| formula | symmetry | functional | result |
|---|---|---|---|
| Ca4LaTe5 | I4/mmm | r2SCAN+rVV10 | occupied Te 5p band centre relative to E$_F$ -3.66 eV |
| Hf$_4$SnC$_2$P | P$\bar{6}$m2 | DFT (r2SCAN) | occupied C 2p band centre relative to E$_F$ -3.53 eV; P 3p PDOS per atom integrated over occupied states 3.8; occupied P 3p band centre relative to E$_F$ -3.22 eV |
| SnNb$_4$Se$_8$ | C2/m | r2SCAN+rVV10 | occupied Se 4p band centre relative to E$_F$ -3.31 eV |
| Sn6Te5Se | C2/m | r2SCAN+rVV10 | occupied Te 5p band centre relative to E$_F$ -3.42 eV; Se 4p PDOS per atom integrated over occupied states 4.5; occupied Se 4p band centre relative to E$_F$ -3.66 eV |